Calculated properties

With HSE06@PBE, we obtain for ordered Sn0.5Ge0.5S2 in P2/m (shear strain of +4.5% between the [010] and [001] directions) a theoretical band gap of 1.43 eV.

Calculations on Ba3CaMn4O12 in P-3m1 with hybrid DFT (HSE06) (remark: not the ground state) yield a theoretical band gap of 2.17 eV.

With DFT (PBE), we obtain for ScGaAl2N4 in P-42m (shear strain of +0.75% between the [001] and [100] directions) a theoretical band gap of 3.03 eV.

Calculations on tetragonal lead(II) titanate in P4mm with DFT (PBE) yield a theoretical band gap of 1.98 eV.

Calculations on YInAlGaO6 in R3 (+0.5% isotropic strain within the (0001) plane) with r2SCAN+D3(BJ)-ATM yield a theoretical band gap of 3.42 eV.

Calculations on Cu2ClF in P4/mmm with DFT (PBEsol) yield a theoretical band gap of 0.00 eV.

Calculations on Zr3Cu in Pm-3m (-1.5% axial strain in the [111] direction) with DFT (PBE) yield a theoretical band gap of 0.00 eV.

Calculations on Ru5Pt3 in P-6m2 ((0001) in-plane biaxial strain of +2.4%, no out-of-plane cell relaxation) with DFT (PBEsol) yield a theoretical band gap of 0.00 eV.

Calculations on HfSn3O8 in P2 with DFT (r2SCAN) yield a theoretical band gap of 2.58 eV.

Measurements on MgTiO3 (R-3) at ambient pressure find a band gap of 3.7 eV (298 K). With PBE+D2, we obtain for geikielite (magnesium titanium trioxide) in R-3 (at a pressure of 5 GPa) a theoretical band gap of 3.70 eV.

With HSE06@PBE, we obtain for Pb2ZrSnO6 in Fm-3m (on the lattice of Ba2ZrSnO6) a theoretical band gap of 3.67 eV.

With PBE0@PBE, we obtain for BaSrZr2O6 in P4/mmm (-4.5% isotropic strain within the (001) plane) a theoretical band gap of 5.84 eV.

With PW91, we obtain for Na2TaNbO6 in P4/mmm (+2.25% shear strain between [001] and [100]) a theoretical band gap of 1.73 eV.

With HSE06@PBE, we obtain for ordered Ge0.5Si0.5C in P3m1 (keeping the SnSiC2 lattice) a theoretical band gap of 2.50 eV.

Calculations on InGaAsSb in P3m1 (-1.2% isotropic strain within the (0001) plane) with DFT (LDA) yield a theoretical band gap of 0.00 eV.

With LAK, we obtain for ZrMoPd6 in Pmm2 (keeping the ZrMoNi6 lattice) a theoretical band gap of 0.00 eV.

With PBEsol+D3(BJ)-ATM, we obtain for Al3P2As in P3m1 a theoretical band gap of 1.18 eV.

Calculations on Ca2TiZrO6 in P4/mmm with DFT (r2SCAN) yield a theoretical band gap of 2.89 eV.

Calculations on Ta2CrN3 in P-62m (at a pressure of 9 GPa) with LAK yield a theoretical band gap of 0.00 eV.

Calculations on ordered SnS1.5Se0.5 in P3m1 (+1% isotropic strain within the (0001) plane) with PBEsol+D3(BJ) yield a theoretical band gap of 0.77 eV.

Calculations on ordered Sc0.75In0.25N in Pm-3m with WC yield a theoretical band gap of 0.28 eV.

With DFT (PBEsol), we obtain for La2CoIn5Ga5 in I-4m2 (+1% isotropic strain within the (100) plane) a theoretical band gap of 0.00 eV.

With PBE0@PBE, we obtain for a freestanding sheet of ordered W0.5Mo0.5Se2 (biaxial strain ε∥ = +3%) a theoretical band gap of 2.26 eV.

With PBE+D3, we obtain for Sn3Sb4 in P63/m (at 3 GPa) a theoretical band gap of 0.00 eV.